Formula  Case  Theory  O-O-Si angle [degrees]
alpha-quartz silicon(IV) oxide  $\mathrm{O_{i}}$, charge +1, C1 symmetry, atom: the defect's O, with 1 O and 1 Si as neighbours  r2SCAN  117